PtSeS [P3m1], neutral O at an interstitial site ($\mathrm{O_{i}}$), simulation box of 36 atoms; vdW-DF-cx; near-Fermi-level density of states (DOS, window half-width ≈ 0.4 eV) 0.150 states/eV per atom
nickel iridium germanide (NiIrGe) [P4/nmm], (001)-oriented surface, 12.2 Å slab; PET-OMat-S (machine-learned potential); γ$_{surf}$ 1.55 J m-2
Be-Ni compound Be$_{3}$Ni [I4/mmm], (100)-oriented surface, 9.4 Å slab; DFT (r2SCAN); near-Fermi-level density of states (DOS, window half-width ≈ 0.2 eV) 0.268 states/eV per atom
Ge2SiC [P3m1], (11-20) surface, 5.3 Å film; DFT (LDA); computed electronic band gap 0.00 eV